Calculations on FeCuGe (P4/nmm) with r2SCAN yield a dNN(Cu–Ge) of 2.42 Å and a dNN(Fe–Fe) of 2.55 Å.
Calculations on Zr6Co5Ni (Immm) with r2SCAN yield a dNN(Zr–Co) of 2.77 Å and a dNN(Zr–Ni) of 2.77 Å.
With r2SCAN+rVV10, we obtain for LiAgSr2Br6 (R3) a dNN(Li–Br) of 2.69 Å, a dNN(Ag–Br) of 2.82 Å and a dNN(Sr–Br) of 3.01 Å.
With r2SCAN+U+rVV10, we obtain for KHgMnCl5 (C2/c) a dNN(Mn–Cl) of 2.35 Å, a dNN(Hg–Cl) of 2.51 Å and a dNN(K–Cl) of 3.09 Å.
Calculations on AgInS2 (R3m) with r2SCAN yield a dNN(Ag–S) of 2.42 Å and a dNN(In–S) of 2.58 Å.
With r2SCAN, we obtain for MgZrRh (Pnma) a dNN(Zr–Rh) of 2.60 Å and a dNN(Mg–Rh) of 2.65 Å.
Calculations on Os3Be17 (Im-3) with r2SCAN yield a dNN(Be–Be) of 2.04 Å and a dNN(Os–Be) of 2.39 Å.
With r2SCAN+rVV10, we obtain for SbAsTe3 (Pnma) a dNN(As–Te) of 2.64 Å and a dNN(Sb–Te) of 2.91 Å.
With r2SCAN, we obtain for Na4InRh3O8 (R-3m) a dNN(Rh–O) of 2.08 Å, a dNN(In–O) of 2.17 Å and a dNN(Na–O) of 2.32 Å.
Calculations on FrTlH (R-3m) with r2SCAN+rVV10 yield a dNN(Tl–H) of 2.01 Å and a dNN(Fr–H) of 3.14 Å.
Calculations on LaMg4Cu (Pmma) with r2SCAN yield a dNN(Mg–Cu) of 2.62 Å and a dNN(La–Cu) of 3.04 Å.
Calculations on VNi5Pt2 (Pbam) with r2SCAN yield a dNN(V–Ni) of 2.53 Å, a dNN(Ni–Ni) of 2.54 Å and a dNN(Ni–Pt) of 2.56 Å.
With r2SCAN, we obtain for NbNi15Sn4 (P4/mmm) a dNN(Nb–Ni) of 2.54 Å, a dNN(Ni–Ni) of 2.54 Å and a dNN(Ni–Sn) of 2.59 Å.
Calculations on AmI3O9 (P2_1/c) with r2SCAN yield a dNN(I–O) of 1.81 Å and a dNN(Am–O) of 2.38 Å.
Calculations on La3IrNSe (P2_1/m) with r2SCAN+rVV10 yield a dNN(La–N) of 2.26 Å, a dNN(La–Ir) of 2.78 Å and a dNN(La–Se) of 3.16 Å.
Calculations on CaRh2P2 (P-3m1) with r2SCAN yield a dNN(Rh–P) of 2.32 Å and a dNN(Ca–P) of 2.94 Å.